When K16ZrSi7Se8S16 (Cm) is calculated with HSE06, the theoretical energy gap is 3.28 eV.

When SrGaAsO (Cmcm) is calculated with HSE06, the theoretical energy gap is 1.02 eV.

When Na2TeO3 (P21/c) is calculated with r2SCAN+rVV10, the theoretical energy gap is 3.58 eV.

We ran HSE06 on Cs2SmF5 (Pnma) (remark: 4f levels left out) and found that its theoretical energy gap is 8.60 eV.

We ran HSE06 on SrSn2O3 (Pcca) and found that its theoretical energy gap is 2.77 eV.

We ran HSE06 on BaCo4O8 (R-3m) and found that its theoretical energy gap is 2.43 eV.

When orthorhombic InS (Pnnm) is calculated with DD-RSH-CAM with spin-orbit coupling, the theoretical energy gap is 1.94 eV. Measurements on it find a band gap of 1.9 eV (orthorhombic).

When CdZn4Te5 (P3m1) is calculated with r2SCAN+rVV10, the theoretical energy gap is 1.42 eV.

When Na3AlTe3 (P21/c) is calculated with HSE06, the theoretical energy gap is 2.90 eV.

We ran HSE06 on Cd15NiSi16N32 (P1) and found that its theoretical energy gap is 2.86 eV.

We ran QSGW on NaLi2Sb (Fm-3m) and found that its theoretical energy gap is 2.04 eV.

When SiTe (Cmc21) is calculated with HSE06, the theoretical energy gap is 0.97 eV. In the lab, SiTe (amorphous) shows an optical gap of 1.24 eV (mobility edge to mobility edge transition, pump-probe reflectivity).

We ran r2SCAN on TiCo5 (Cmmm) and found that its theoretical energy gap is 0.00 eV.

We ran r2SCAN on Ti7RuAl24 (P4/mmm) and found that its theoretical energy gap is 0.00 eV.

We ran HSE06 on AgTaWO6 (R3) and found that its theoretical energy gap is 3.08 eV.

When calcite LuBO3 (R-3c) is calculated with r2SCAN, the theoretical energy gap is 5.71 eV.

We ran r2SCAN on Ta8Nb3W2 (P-1) and found that its theoretical energy gap is 0.00 eV.

We ran r2SCAN on La2Rh2Au (P4/mbm) and found that its theoretical energy gap is 0.00 eV.

When SiSe2 (Ibam) is calculated with HSE06+D3, the theoretical energy gap is 2.45 eV. Experimentally, SiSe2 (phase not stated) has a band gap of 2.4 eV.

We ran PBE0 on LiBa4CaSi8B4O28 (Cm) and found that its theoretical energy gap is 2.58 eV.

We ran HSE06 on NaNd2OsO6 (P21/c) (remark: 4f levels left out) and found that its theoretical energy gap is 2.65 eV.

When Zr4RhGa (I422) is calculated with r2SCAN, the theoretical energy gap is 0.00 eV.

We ran DD-RSH-CAM with spin-orbit coupling on MgHfO3 (R3c) and found that its theoretical energy gap is 8.30 eV.

We ran r2SCANh on Cu2CdSnSeS3 (Cm) and found that its theoretical energy gap is 0.90 eV.